Simulation summary

ZrSeTe, sheet | PBEsol+SOC (remark: doubtful) | electron work function 4.95 eV
vanadium ditelluride, two-dimensional (2D) nanosheet, strained +3% along both in-plane axes | HSE06 (remark: doubtful: this k-mesh is coarse for a metal) | electron work function 5.23 eV
TiSnSe<sub>4</sub>, two-dimensional (2D) nanosheet | PBEsol | electron work function 5.76 eV
HfTiSe2Te2, sheet, +1.5% uniaxial strain along a shortest lattice vector | PBE (remark: doubtful) | electron work function 4.84 eV
WMoTe4, sheet | LDA | electron work function 4.79 eV
VZrSe<sub>4</sub>, two-dimensional (2D) nanosheet, strained +3.6% along both in-plane axes | PBE | electron work function 5.62 eV
Zr<sub>2</sub>S<sub>2</sub>SeTe, two-dimensional (2D) nanosheet | PBEsol | electron work function 5.01 eV
MnTiO<sub>2</sub>Br<sub>2</sub>, two-dimensional (2D) nanosheet | PBE (remark: doubtful) | electron work function 6.00 eV
HfSeTe, two-dimensional (2D) nanosheet | PBEsol | electron work function 4.83 eV
GeSSe, two-dimensional (2D) nanosheet | PBE (remark: doubtful) | electron work function 5.64 eV
TaMoSe<sub>3</sub>Te, two-dimensional (2D) nanosheet, strained -2% along both in-plane axes | r²SCAN (remark: doubtful) | electron work function 5.50 eV
niobium diselenide, two-dimensional (2D) nanosheet, uniaxial strain ε<sub>yy</sub> = +1%, y in-plane and ⊥ shortest lattice vector | r²SCAN | electron work function 5.68 eV
AlInSeTe<sub>2</sub>, two-dimensional (2D) nanosheet | HSE06 (remark: doubtful: this k-mesh is coarse for a metal) | electron work function 5.62 eV
Hf<sub>3</sub>TaSe<sub>8</sub>, two-dimensional (2D) nanosheet | r²SCAN | electron work function 4.97 eV
carbon, two-dimensional (2D) nanosheet, uniaxial strain ε<sub>yy</sub> = -1%, y in-plane and ⊥ shortest lattice vector | HSE06 (remark: doubtful) | electron work function 4.24 eV
Nb<sub>2</sub>SeTe<sub>3</sub>, two-dimensional (2D) nanosheet, uniaxially strained by -0.8% along a shortest lattice vector | r²SCAN | electron work function 5.26 eV